PBEsol run on Pb2CdSn3S6 (P-1), neutral Sn vacancy (5-fold site), 36-atom cell finished: computed energy separation between the highest filled and lowest empty states = 0.000 eV
r2SCAN run on Heusler VFe₂Ga finished: computed energy separation between the highest filled and lowest empty states = 0.078 eV